DFT results

Q: What does r²SCAN+rVV10 give for a-Ga$_2$O$_3$-SiO$_2$-WO$_3$ (35.1 mol% Ga$_2$O$_3$ and 27 mol% WO$_3$, balance SiO$_2$) (remark: a learned potential made the glass; the cells have voids; this method failed its lab check; its conductivities tend to be low)?
A: The thermal conductivity at 100 K from Allen-Feldman theory is 0.321 W/m·K, the thermal conductivity at 150 K from Allen-Feldman theory is 0.410 W/m·K, the thermal conductivity at 200 K from Allen-Feldman theory is 0.467 W/m·K, the thermal conductivity at 250 K from Allen-Feldman theory is 0.506 W/m·K, the thermal conductivity at 400 K from Allen-Feldman theory is 0.576 W/m·K and the thermal conductivity at 500 K from Allen-Feldman theory is 0.600 W/m·K.

Task: estimate the r²SCAN+rVV10 result for a-Al$_2$O$_3$-SiO$_2$-TiO$_2$ (31.4 mol% SiO$_2$ and 25.7 mol% TiO$_2$, balance Al$_2$O$_3$) (remark: a learned potential made the glass; this method failed its lab check; its conductivities tend to be low).
Answer: thermal conductivity at 100 K from Allen-Feldman theory 0.504 W/m·K, thermal conductivity at 150 K from Allen-Feldman theory 0.758 W/m·K, thermal conductivity at 200 K from Allen-Feldman theory 0.948 W/m·K, thermal conductivity at 250 K from Allen-Feldman theory 1.09 W/m·K, thermal conductivity at 400 K from Allen-Feldman theory 1.32 W/m·K and thermal conductivity at 500 K from Allen-Feldman theory 1.40 W/m·K

Q: What does r²SCAN+rVV10 give for a-Al$_2$O$_3$-Y$_2$O$_3$-HfO$_2$ (37.4 mol% HfO$_2$ and 19.5 mol% Y$_2$O$_3$, balance Al$_2$O$_3$) (remark: a learned potential made the glass; this method failed its lab check; its conductivities tend to be low)?
A: The thermal conductivity at 100 K from Allen-Feldman theory is 0.402 W/m·K, the thermal conductivity at 150 K from Allen-Feldman theory is 0.586 W/m·K, the thermal conductivity at 200 K from Allen-Feldman theory is 0.728 W/m·K, the thermal conductivity at 250 K from Allen-Feldman theory is 0.833 W/m·K, the thermal conductivity at 400 K from Allen-Feldman theory is 1.01 W/m·K and the thermal conductivity at 500 K from Allen-Feldman theory is 1.06 W/m·K.

Task: estimate the r²SCAN+rVV10 result for a-Ge$_{24}$Se$_{62}$Te$_{14}$ (remark: a learned potential made the glass; this method failed its lab check; its conductivities tend to be low).
Answer: thermal conductivity at 100 K from Allen-Feldman theory 0.116 W/m·K, thermal conductivity at 150 K from Allen-Feldman theory 0.122 W/m·K, thermal conductivity at 200 K from Allen-Feldman theory 0.126 W/m·K, thermal conductivity at 250 K from Allen-Feldman theory 0.127 W/m·K, thermal conductivity at 400 K from Allen-Feldman theory 0.129 W/m·K and thermal conductivity at 500 K from Allen-Feldman theory 0.130 W/m·K

Task: estimate the r²SCAN+rVV10 result for a-Sb$_{57}$Te$_{43}$ (remark: a learned potential made the glass; this method failed its lab check; its conductivities tend to be low).
Answer: thermal conductivity at 600 K from Allen-Feldman theory 0.170 W/m·K

Task: estimate the r²SCAN+rVV10 result for a-SnO$_2$-MgO-Ga$_2$O$_3$ (30.1 mol% MgO and 3.6 mol% Ga$_2$O$_3$, balance SnO$_2$) (remark: a learned potential made the glass; this method failed its lab check; its conductivities tend to be low).
Answer: thermal conductivity at 600 K from Allen-Feldman theory 0.985 W/m·K

Q: What does r²SCAN+rVV10 give for amorphous Si56H44 at 1.948 g/cm³ (remark: a learned potential made the glass; this method failed its lab check; its conductivities tend to be low)?
A: The thermal conductivity at 600 K from Allen-Feldman theory is 0.583 W/m·K.

Task: estimate the r²SCAN+rVV10 result for amorphous Hf80Lu12Ti8 oxide (remark: a learned potential made the glass; this method failed its lab check; its conductivities tend to be low).
Answer: thermal conductivity at 100 K from Allen-Feldman theory 0.399 W/m·K, thermal conductivity at 150 K from Allen-Feldman theory 0.557 W/m·K, thermal conductivity at 200 K from Allen-Feldman theory 0.679 W/m·K, thermal conductivity at 250 K from Allen-Feldman theory 0.768 W/m·K, thermal conductivity at 400 K from Allen-Feldman theory 0.912 W/m·K and thermal conductivity at 500 K from Allen-Feldman theory 0.957 W/m·K

Task: estimate the r²SCAN+rVV10 result for amorphous Zn46In26Zr15Ga13 oxide (remark: a learned potential made the glass; this method failed its lab check; its conductivities tend to be low).
Answer: thermal conductivity at 600 K from Allen-Feldman theory 0.933 W/m·K

Task: estimate the r²SCAN+rVV10 result for a-Si$_{0.87}$P$_{0.13}$O$_{2.065}$ (remark: a learned potential made the glass; the cells have voids; this method failed its lab check; its conductivities tend to be low).
Answer: thermal conductivity at 600 K from Allen-Feldman theory 1.04 W/m·K

Task: estimate the r²SCAN+rVV10 result for a-Al$_2$O$_3$-La$_2$O$_3$-TiO$_2$ (19.8 mol% TiO$_2$ and 14.4 mol% La$_2$O$_3$, balance Al$_2$O$_3$) (remark: a learned potential made the glass; this method failed its lab check; its conductivities tend to be low).
Answer: thermal conductivity at 100 K from Allen-Feldman theory 0.446 W/m·K, thermal conductivity at 150 K from Allen-Feldman theory 0.690 W/m·K, thermal conductivity at 200 K from Allen-Feldman theory 0.879 W/m·K, thermal conductivity at 250 K from Allen-Feldman theory 1.02 W/m·K, thermal conductivity at 400 K from Allen-Feldman theory 1.25 W/m·K and thermal conductivity at 500 K from Allen-Feldman theory 1.33 W/m·K

Task: estimate the r²SCAN+rVV10 result for a-Ag$_{11}$Te$_{89}$ (remark: a learned potential made the glass; this method failed its lab check; its conductivities tend to be low).
Answer: thermal conductivity at 100 K from Allen-Feldman theory 0.155 W/m·K, thermal conductivity at 150 K from Allen-Feldman theory 0.160 W/m·K, thermal conductivity at 200 K from Allen-Feldman theory 0.163 W/m·K, thermal conductivity at 250 K from Allen-Feldman theory 0.164 W/m·K, thermal conductivity at 400 K from Allen-Feldman theory 0.165 W/m·K and thermal conductivity at 500 K from Allen-Feldman theory 0.165 W/m·K

Task: estimate the r²SCAN+rVV10 result for amorphous Si50P30K20 oxide (remark: a learned potential made the glass; this method failed its lab check; its conductivities tend to be low).
Answer: thermal conductivity at 600 K from Allen-Feldman theory 0.737 W/m·K

Task: estimate the r²SCAN+rVV10 result for a-H$_{0.31}$B$_{0.27}$C$_{0.23}$N$_{0.19}$ (2.721 g/cm3) (remark: a learned potential made the glass; the glass is under strong stress; this method failed its lab check; its conductivities tend to be low).
Answer: thermal conductivity at 600 K from Allen-Feldman theory 2.54 W/m·K

Task: estimate the r²SCAN+rVV10 result for a-Ge$_{31}$Se$_{21}$Te$_{48}$ (remark: a learned potential made the glass; this method failed its lab check; its conductivities tend to be low).
Answer: thermal conductivity at 100 K from Allen-Feldman theory 0.118 W/m·K, thermal conductivity at 150 K from Allen-Feldman theory 0.122 W/m·K, thermal conductivity at 200 K from Allen-Feldman theory 0.124 W/m·K, thermal conductivity at 250 K from Allen-Feldman theory 0.125 W/m·K, thermal conductivity at 400 K from Allen-Feldman theory 0.126 W/m·K and thermal conductivity at 500 K from Allen-Feldman theory 0.126 W/m·K

Task: estimate the r²SCAN+rVV10 result for a-Ta$_2$O$_5$-HfO$_2$-La$_2$O$_3$ (31.9 mol% HfO$_2$ and 6.7 mol% La$_2$O$_3$, balance Ta$_2$O$_5$) (remark: a learned potential made the glass; this method failed its lab check; its conductivities tend to be low).
Answer: thermal conductivity at 600 K from Allen-Feldman theory 0.782 W/m·K